First-principles data

| Formula | Symmetry | System | Theory | Remark | Surface energy [J/m²] |
|---|---|---|---|---|---|
| HCdOF(010) surface | Pmn2_1, orthorhombic | 11.0 Å thick film | r²SCAN | - | 0.45 |
| Y6P5As(010) surface | C2/m, monoclinic | 11.9 Å thick film | HSEsol | doubtful: it includes the strain energy of another functional's geometry | 1.69 |
| HfTi3Pd2(110) surface | P4mm, tetragonal | 4.4 Å thick film | HSE06 | doubtful: it includes the strain energy of another functional's geometry | 1.96 |
| HfPo(10-10) surface | P6_3/mmc, hexagonal | 12.8 Å thick film | PBEsol | - | 0.39 |
| TcP3(010) surface | Pnma, orthorhombic | 6.1 Å thick film | LDA | doubtful: it includes the strain energy of another functional's geometry | 1.91 |
| Sr5Si4 | C2/m | (010) surface, 7.2 Å film | r²SCAN | - | 0.93 |
| Pd3NiSb8 | R-3 | (0001) surface, 3.7 Å film | r²SCAN | - | 0.46 |
| Ga2Al(001) surface | P4/mmm, tetragonal | 12.2 Å thick film | PBEsol | - | 0.55 |
| Ge2Te3(11-20) surface | R-3m, rhombohedral | 4.1 Å thick film | LDA | doubtful: it includes the strain energy of another functional's geometry | 0.42 |
| Sc5Se4S(110) surface | I4/m, tetragonal | 12.0 Å thick film | HISS+SOC | doubtful: it includes the strain energy of another functional's geometry | 0.70 |
| europium dicarbide(100) surface | I4/mmm, tetragonal | 7.6 Å thick film | HSE06 | doubtful: it includes the strain energy of another functional's geometry | 0.85 |
| PdNi2Sn4(001) surface | C2/m, monoclinic | 10.1 Å thick film | PET-MAD-S 1.6 (machine-learned potential) | - | 1.03 |